Computed values

When ordered Ba0.75Sr0.25O (Pm-3m, no. 221) (uniaxially strained by +4.5% along [001], zero transverse strain) is calculated with optB88-vdW, the me* is 0.50 m_0.